Simulation summary

## Y4MgS2 (space group Cmcm)
DFT-PBEsol results
magnetization M: 0.00 μB/atom

## K2PdC2 (space group P-3m1)
DFT-HSE06 results
magnetization M: 0.00 μB/atom

## HoZrPt6 (space group Fm-3m)
DFT-r2SCAN results
remark: 4f moments left out
magnetization M: 0.00 μB/atom

## AgAl2 (space group Fm-3m)
DFT-r2SCAN results
magnetization M: 0.00 μB/atom

## Sr3Er2O5Cl2 (space group I4/mmm)
DFT-r2SCAN results
remark: 4f moments left out
magnetization M: 0.00 μB/atom

## Ba4Pd (space group P2/m)
r2SCAN+rVV10 results
magnetization M: 0.06 μB/atom

## Y5AuTe4 (space group P-1)
DFT-r2SCAN results
magnetization M: 0.00 μB/atom

## CaSn2O3 (space group Pcca)
r2SCAN+rVV10 results
magnetization M: 0.00 μB/atom

## Y15Bi16NiO48 (space group P1)
DFT-r2SCAN results
magnetization M: 0.01 μB/atom

## BaIr2In9 (space group P6/mmm)
r2SCAN+rVV10 results
magnetization M: 0.00 μB/atom

## CeCu4Ga (space group Cmmm)
DFT-r2SCAN results
magnetization M: 0.00 μB/atom

## AlZr31N32 (space group Pm-3m)
DFT-r2SCAN results
magnetization M: 0.00 μB/atom

## monoclinic niobium(IV) telluride (space group C2/m)
optB86b-vdW results
magnetization M: 0.00 μB/atom

## Mn2Fe7 (space group P-3m1)
DFT-r2SCAN results
magnetization M: 2.91 μB/atom

## Ba7Fe7F34 (space group C2/m)
DFT-r2SCAN results
remark: the magnetic order is undecided
magnetization M: 0.09 μB/atom

## FeCo7 (space group Im-3m)
r2SCAN+rVV10 results
magnetization M: 2.04 μB/atom

## InSbS4 (space group P2/m)
optB86b-vdW results
magnetization M: 0.00 μB/atom

## BaSrZrNbO6 (space group P4mm)
DFT-r2SCAN results
magnetization M: 0.00 μB/atom

## indium(II) telluride (InTe) (space group P6_3/mmc)
DFT-r2SCAN results
magnetization M: 0.00 μB/atom

## perovskite-type YRh3B
DFT-r2SCAN results
remark: the magnetic order is undecided
magnetization M: 0.11 μB/atom

## Y7In8AlTe16 (space group R-3m)
HSEsol results
magnetization M: 0.00 μB/atom

## MnCr2O8 (space group P-3)
r2SCAN+rVV10 results
remark: the magnetic order is undecided
magnetization M: 0.27 μB/atom

## LiBC (space group P63/mmc)
DFT-HSE06 results
magnetization M: 0.00 μB/atom

## Nb36Ga17C18As (space group P-6m2)
DFT-r2SCAN results
magnetization M: 0.00 μB/atom